Computed values

| Crystal | Symmetry | System | Method | Density of states within about 0.2 eV of the Fermi level [states/eV per atom] | Mean Fermi velocity [10⁵ m/s] | Energy relative to the unstrained cell [meV/atom] | Uniaxial stress, positive in tension [GPa] |
|---|---|---|---|---|---|---|---|
| Pt2Mo-type VNi₂ | #71 | -2% axial strain in the [010] direction | PBEsol | 0.853 | 3.397 | 2.079 | -2.670 |